Computed values

We ran r²SCAN on the (112̄0) ZnInAsSe surface [R3m] and found that its surface energy is 0.45 J/m².